DFT results

1. B interstitial at the Σ3 [1-10](111) symmetrical tilt boundary of bcc Mo, B boundary coverage Γ = 1/(0.17 nm²), extension normal to the boundary at 0 K with the in-plane lattice clamped, bicrystal with 30 sites, least width 4.5 Å and 14 Å between adjacent boundaries, its length with clean boundaries defining zero strain: r2SCAN distance between the Mo-Mo neighbours that the load stretches most (at the highest stress) 4.30 Å, radius of the largest void, to the nearest nucleus (at the highest stress) 2.2 Å, largest lateral slip between neighbouring atoms (at the highest stress) 0.1 Å